Simulation summary

Compound	Space group	Functional	Remark	Result
monoclinic Ag3Al5	P2/m	rev-vdW-DF2	-	average DOS within approximately ±0.2 eV of the Fermi level 0.317 states/eV per atom
hexagonal Zr3PtCu2Zn3	P-62m	PET-OMat-S (machine-learned potential)	doubtful: it relaxed to a cell whose proportions differ from the given one's by over 8%	frequency of the lowest Γ-point optical mode (negative values denote imaginary frequencies) 100.9 cm-1